[r²SCAN+rVV10] bare TiN(100) surface, MoO2Cl2 adsorbed on a full inhibitor layer of octylphosphonic acid (bound by OctPO3H2 → PC8H18O3* + ½ H2; 5.0 per nm²), A = 1.78 nm² per cell: shortest distance from the molecule's Mo to an inhibitor's H = 3.04 Å, net Bader charge of the adsorbed molecule = -0.26 e
[r²SCAN+rVV10] chlorinated monoclinic HfO2(-111), with 2.3 terminal Cl and 6.9 bridging Cl per nm², tetrakis(ethylmethylamido)hafnium adsorbed, 1.31 nm² cell (remark: includes the strain of a crowded layer): change in the cell's dipole moment on adsorption (positive if its positive end points outward) = 0.11 e Å, zero-point correction to the adsorption energy = 0.02 eV, harmonic entropy of adsorption (250 °C, 1 bar) = -217 J/(mol K)
[transition-state theory on optB88-vdW//r²SCAN+rVV10] Si(100)(2×1) saturated with one OH/H pair per dimer (all OH on one side of the row), reaction O-H* + Hf(MeCp)2Me(OMe) → O-Hf(MeCp)2(OMe)* + CH4 (Hf(MeCp)2Me(OMe) = methoxo(methyl)bis(methylcyclopentadienyl)hafnium), surface cell area 1.18 nm², p = 10 Pa (remark: r2SCAN+rVV10 missed its lab check on sticking probabilities; with estimated vibrations): log10 of the net rate per site in s⁻¹, ignoring competing reactions (150 °C) = 0.8, log10 of the net rate per site in s⁻¹, ignoring competing reactions (250 °C) = -0.4, log10 of the net rate per site in s⁻¹, ignoring competing reactions (350 °C) = -1.2, log10 of the net rate per site in s⁻¹, ignoring competing reactions (450 °C) = -1.8
[transition-state theory on r²SCAN+rVV10] bare Ru(0001), reaction [C8H17O3P]H* + RuO4 → [C8H17O3P]ORuO2(OH)* at a full inhibitor layer of octylphosphonic acid (bound by OctPO3H2 → PC8H18O3* + ½ H2; 5.7 per nm²), 1.57 nm² cell, gas at 10 Pa (remark: not checked against measurements; with estimated vibrations): Arrhenius activation energy of the reaction from the adsorbed state (250 °C) = 1.32 eV, log10 of the prefactor of the reaction from the adsorbed state in s⁻¹ (250 °C) = 10.9, log10 of the rate constant of the reaction from the adsorbed state in s⁻¹ (250 °C) = -1.9, log10 of the reverse rate constant in s⁻¹ (250 °C) = -5.9, log10 of the reaction probability per collision (250 °C) = -9.3